Calculated properties

compound & space group & system & theory & remark & result \\
\hline
alpha-germanium & - & F–O complex (F$_{i}$–O$_{i}$), at the measured lattice, charge -1, atom: Ge with 1 O at 1.79 Å, 1 F at 2.13 Å and 3 Ge at 2.42 to 2.48 Å, 1.8 Å from the defect & r2SCAN & - & Bader charge of Ge (ground state) 0.84 e; change in the Bader charge of Ge (from the perfect crystal) 0.84 e \\
InGaZnO$_4$ quenched into the amorphous state at 3 K ps⁻¹ & - & Ga atom (with a share of the trapped electrons; neighbours O at 1.84, 1.93 and 2.00 Å; nearest metal Zn at 2.55 Å; 1.54 Å from the defect) at an O vacancy (charge 0; the missing O was bonded to 2 Ga and 2 Zn; nearest metals Ga at 1.5 Å, Zn at 1.8 Å, Zn at 1.9 Å, Ga at 2.4 Å and Zn at 3.5 Å) & LAK on r2SCAN geometries & such values missed their lab check; a learned potential made the glass & quadrupole coupling C_Q of ⁷¹Ga -18.8 MHz; field-gradient asymmetry η 0.79 \\
β-Si$_3$N$_4$(0001) slab terminated by 6.0 NH$_2$ and 6.0 NH per square nanometer of surface & - & F atom (in F2Si; bonded to Si; one of 2 alike) of reacted SiF2 (turned into F2H2NSi (with NH2 from the slab, on Si)), coverage 0.67 per nm² & HSE06 ΔSCF on r2SCAN+rVV10 geometries & not checked against measurements; other products may be lower & core-level F 1s binding-energy shift (relative to F bonded to Si in gaseous SiF2) -2.98 eV \\
clean Si(001)-2×1 & - & neutral Ga atom on Si's site, 2.36 nm² cell & rev-vdW-DF2//r2SCAN+rVV10 & r2SCAN+rVV10 missed its lab check; may include the trapping of the dopant's carrier & segregation energy from the ninth atomic layer to the top atomic layer (negative if favourable) -1.05 eV; segregation energy from the ninth atomic layer to the second atomic layer (negative if favourable) -0.47 eV; segregation energy from the ninth atomic layer to the third atomic layer (between the dimer rows) (negative if favourable) -0.31 eV; segregation energy from the ninth atomic layer to the third atomic layer (under a dimer row) (negative if favourable) -0.50 eV; segregation energy from the ninth atomic layer to the fourth atomic layer (between the dimer rows) (negative if favourable) -0.17 eV; segregation energy from the ninth atomic layer to the sixth atomic layer (negative if favourable) 0.00 eV \\
N at the (11-23)[1-100] symmetric tilt grain boundary in hcp Ru & - & one solute atom per 0.83 nm² & r2SCAN & not checked against measurements; the host has moments that may be an artifact & free-surface segregation energy from an interstitial site in bulk Ru (negative if bound) (solute at its most stable site on either fracture surface) -2.93 eV \\
single gas-phase pair of neutral N and Ta atoms & - & lowest electronic state found, spin-unrestricted & scalar-relativistic CCSD(T) & unlike r2SCAN's & net number of unpaired spins (1.2 Å apart) 0.00 \\
monoclinic HfO2 & P21/c & C on O's site next to interstitial H, charge +3, at a 3-fold site of O, C1 symmetry, local vibrational mode: the 5th highest of 5, an asymmetric O-C-O stretch & r2SCAN & its lab check passed, but had no case like this & isotope shift of the harmonic wavenumber (¹³C in place of ¹²C at the defect's C) -21.6 cm-1 \\
gas-phase dissociative ionization e⁻ + Nb(NtBu)(OH)3 → Nb(NtBu)(OH)2 + OH⁺ + 2 e⁻ & - & - & r2SCAN-D4//ωB97X-D3(BJ) & not checked against measurements & thermochemical threshold energy at 0 K 18.01 eV \\
amorphous In-Ga-Zn-O (In:Ga:Zn = 2:1:1) & - & In atom (bonded to 4 O; 3.84 Å from the defect) at an O vacancy (charge 0; the missing O was bonded to 3 In; nearest metals In at 1.7 Å, In at 1.9 Å, In at 2.3 Å, In at 3.1 Å and Ga at 3.3 Å) & HSE06 on r2SCAN geometries & such values missed their lab check, which had only other elements; a learned potential made the glass & quadrupole coupling C_Q of ¹¹⁵In 168 MHz \\
the reaction Rh(acac)(cod)* + H* → Rh(cod)* + Hacac* on Rh(111) & - & Hacac: acetylacetone (enol), acac: acetylacetonate, cod: 1,5-cyclooctadiene & rev-vdW-DF2 & this method missed its lab check; the path may rise further; a lower path, on which other bonds change too, may exist; only an estimate, as no saddle converged & activation barrier from the separately adsorbed reactants 1.55 eV \\
amorphous In-Ga-Zn-O (In:Ga:Zn = 5:1:6) & - & random O atom, defect-free & LAK with a full core hole on r2SCAN geometries & such values missed their lab check; a learned potential made the glass & onset of the O K-edge absorption (where the cross-section reaches 0.25 Mb, with 1 eV broadening, calibrated to ZnO's measured peak, mean over the 5 sites where it's bonded to 1 In and 3 Zn) 531.85 eV; centroid of the O K-edge absorption (over 528 to 548 eV, with 1 eV broadening, calibrated to ZnO's measured peak, mean over 32 sites) 538.38 eV; centroid of the O K-edge absorption (over 528 to 548 eV, with 1 eV broadening, calibrated to ZnO's measured peak, lowest of 32 sites) 537.93 eV; centroid of the O K-edge absorption (over 528 to 548 eV, with 1 eV broadening, calibrated to ZnO's measured peak, highest of 32 sites) 538.79 eV; scatter (1σ) of the centroid of the O K-edge absorption (over 32 sites) 0.22 eV; centroid of the O K-edge absorption (over 528 to 548 eV, with 1 eV broadening, calibrated to ZnO's measured peak, mean over the 5 sites where it's bonded to 2 In and 2 Zn) 538.35 eV \\
Hf3Au2Al & Fd-3m & r2SCAN structure & HSE06 & - & ballistic conductance per area (across the (001) plane) 0.240 ×10¹⁵ S/m²; ballistic conductance per area (across the (110) plane) 0.240 ×10¹⁵ S/m²; ballistic conductance per area (across the (111) plane) 0.239 ×10¹⁵ S/m² \\
AsH$_3$ adsorbate on a clean TiO$_2$(101) substrate (anatase phase) & - & coverage 0.86 per nm², intact & rev-vdW-DF2//r2SCAN+rVV10 & not checked against measurements & adsorption energy (negative if bound) -0.47 eV \\
gas-phase dissociative electron attachment e⁻ + 4-NCC6H4NH2 → C7H4N (SMILES N#Cc1cc[c]cc1) + NH2⁻ & - & parent molecule: 4-aminobenzonitrile & CCSD(T)//ωB97X-D3(BJ) & not checked against measurements & thermochemical threshold energy at 0 K 3.78 eV \\
organosilicate glass (SiCOH) with two methyl groups to three Si (modelled as Si27C18O45H54) & - & reaction Si-CH3 + HF → Si-F + CH4 of one molecule with one Si-CH3 bond, at one 1.83 Å bond picked for a low transition state, with the attacked Si bonded to 3 O and 1 C, and the leaving C to 3 H and 1 Si at angles of 109°, 110° and 113° to the bond & r2SCAN+rVV10 & this method missed its lab check on reaction energies; the glass is a bond-switching model & free energy of reaction (each gas at 1 bar, with the by-product removed to the gas, 25 °C) -1.54 eV; free energy of reaction (each gas at 1 bar, with the by-product removed to the gas, 400 °C) -1.50 eV; free energy of reaction (each gas at 1 bar, with the by-product removed to the gas, 900 °C) -1.42 eV \\
antiparallel SnS$_2$/ZrS$_2$ heterobilayer with AbC AcB stacking (SnS$_2$ on top) & - & sites lettered from the bottom, anions in capitals, strained to a common lattice & rev-vdW-DF2 & not checked against measurements; sensitive to the choice of valence shells & interlayer spacing between the facing atomic planes 2.933 Å \\
2H-WS2 & P63/mmc & B on W's site & HSE06 & - & distance from the B atom to its nearest neighbour, S (charge 0) 1.89 Å; displacement of the B atom from the lattice site (charge 0) 0.89 Å; distance from the B atom to its nearest neighbour, S (charge -1) 1.89 Å; displacement of the B atom from the lattice site (charge -1) 0.87 Å \\
a-SiO$_2$ (4.1 OH/nm²) & - & surface O atom (bonded to H and Si, and to Mg of the adsorbate; 0.2 Å below the adsorbate-free surface's top heavy atom) beside the adsorbed product of the step O-H* + O-Mg(C5H5)* → (O)2Mg* + CpH (earlier: MgCp2 binds at O-H and loses Cp as CpH), coverage 0.69 per nm² & r2SCAN on r2SCAN+rVV10 geometries & one small patch, and a learned potential made the glass; the surface is metastable, as it has a lower form; the product may have lower forms & Bader charge of O (ground state) -1.48 e; Bader charge of O (with the core hole, counting its charge) -0.85 e \\
mono-H-terminated Si(111), one H per top-layer Si & - & etch step (*Si)SiCl3 + HF(g) → *SiH + SiCl3F(g) (HF breaking the last Si-Si back bond), 1.15 nm² cell & ωB97M-V//r2SCAN+rVV10 with a CCSD(T) cluster correction & not checked against measurements & adsorption energy before reaction (negative if bound) -0.17 eV; reaction energy (from the separated reactants to the separated products) -0.93 eV; reaction energy (from the separated reactants to the adsorbed products, before desorption) -1.11 eV; desorption energy of the gaseous product 0.18 eV \\
non-crystalline Ga$_2$O$_3$ & - & Ga atom (bonded to 4 O; 3.84 Å from the defect) at an O vacancy holding one H (charge -1; as H on metal; the missing O was bonded to 3 Ga; nearest metals Ga at 1.1 Å, Ga at 1.6 Å, Ga at 2.5 Å, Ga at 3.1 Å and Ga at 3.4 Å) & r2SCAN & not checked against measurements; a learned potential made the glass; metals trap two of the electrons, and in HSE06 such forms are almost never as stable as charge +1; without the cell's charged background, about 0.2 eV higher per unit of positive charge; with the core hole its sign may differ & initial-state Ga 1s binding-energy shift (relative to its element's mean in the defect-free film) 0.15 eV; initial-state Ga 1s binding-energy shift (relative to the same atom without the defect) 0.05 eV \\
AlH(N(CH$_3$)$_3$) on Co(0001) & - & - & rev-vdW-DF2 & - & net Bader charge on the adsorbate 1.22 e; work function change on adsorption (one adsorbate per 0.85 nm²) -2.66 eV; highest harmonic wavenumber of the adsorbate 3039 cm-1 \\
hexagonal La2O3 & P-3m1 & Mn on La's site, net spin 2 μB at charge +2 and 3 μB at charge +1 & HSE06 + one-dimensional multiphonon theory & one charge is never the lowest (negative U); the carrier changes its orbital on the way; the host also self-traps holes; from an extrapolated curve; such values missed their lab check badly, and real capture can be far faster & direct multiphonon capture cross-section at 300 K (hole capture at charge +1) 4.3e-17 cm²; direct multiphonon capture cross-section at 150 K (hole capture at charge +1) 1.6e-17 cm²; direct multiphonon capture cross-section at 450 K (hole capture at charge +1) 6e-17 cm²; direct multiphonon capture coefficient at 300 K (hole capture at charge +1) 3.3e-10 cm³/s; activation energy of the capture cross-section near 300 K (hole capture at charge +1) 0.03 eV \\
the aqueous cleavage of the Si-N bond of Si(OSiH3)2(NH2)-NHSiH3 (a cluster model of silicon oxynitride) by F⁻ & - & 3 further explicit waters, etchant at 1 mol/L, an alternative to the lowest path found, associative path & r2SCAN-D4/SMD//B3LYP-D4 & this method missed its lab check; ωB97M-V's Si-N barriers are far below those from measured etch rates & Gibbs energy barrier at 25 °C (largest rise from the reactants or any minimum reached first) 78.1 kJ/mol \\
annealed fcc Cu(110) surface with 7.4 randomly deposited N atoms per nm² & - & mean of 2 samples, 108 Å² surface cell & r2SCAN & - & mean Cu-N bond length between added atoms and the substrate 1.90 Å \\
nitrided SiO$_2$ on (001) silicon & - & Si atom (bonded to 4 O at 1.60 to 1.65 Å; 5.8 Å into the amorphous SiO2 from the interface) in a stack & r2SCAN ΔSCF on HSE06 geometries & atoms' shifts narrowly missed their lab check; one small model of the interface; the frozen core made Si's shifts 12% too large in test molecules; includes this model's interface dipole & core-level Si 2p binding-energy shift (relative to the mean line inside the Si) 4.36 eV \\
ferroelectric orthorhombic zirconia & - & Mo-for-Zr substitution & HSE06 & - & emission width at 300 K (electron capture at charge +1) 0.70 eV \\
formation of SiClI$_2$* and an adsorbed chlorine atom from SiCl$_2$I$_2$* on silicon-terminated C49-type TiSi$_2$(021) (Miller indices for a < c < b) & - & - & r2SCAN+rVV10//rev-vdW-DF2 & the same calculation in rev-vdW-DF2 missed its lab check; a lower path, on which other bonds change too, may exist & activation barrier from the adsorbed reactant 0.55 eV; energy of the transition state relative to the gas-phase reactant 0.06 eV \\
gas-phase dissociative electron attachment e⁻ + GaMe2(OtBu) → GaMe(OtBu)⁻ + CH3 & - & - & B2GP-PLYP-D3(BJ)//ωB97X-D3(BJ) & not checked against measurements & thermochemical threshold energy at 0 K 1.73 eV \\
single Cu atom on pristine α-MoO$_3$(010) & - & unreacted with the surface & r2SCAN+rVV10 & this method missed its lab check; the program warned about an electronic state & binding energy against the free atom (positive if bound) 3.03 eV \\
bare Ir(111) & - & reaction BCl3 → BCl2* + Cl* (dissociative adsorption), 1.02 nm² cell & r2SCAN+rVV10 & not checked against measurements & adsorption energy before reaction (negative if bound) -1.37 eV; reaction energy (from the separated reactants to the product) -1.71 eV; reaction energy (from the separated reactants to the product, at the best site found) -1.92 eV \\
a stack of amorphous Al2O3 between Mo(110) electrodes & - & interface 1 & r2SCAN & one small model of the interface; the same calculation in HSE06 failed its lab check on electron barriers & hole barrier from the Fermi level to the oxide's VBM 2.84 eV \\
B1 magnesium oxide & - & missing Mg atom, charge +2, spin 2, about D4h symmetry, nucleus: Mg with 6 O at 2.07 to 2.14 Å, 2.14 Å from the atom with the most spin, mean of 8 alike & DD-PBE0 on HSE06 geometries & HSE06, which gave the structure, may spread the hole too far & quadrupole coupling eQVzz/h of ²⁵Mg 3.19 MHz; net spin on the atom (in its Voronoi cell) -0.007 electrons \\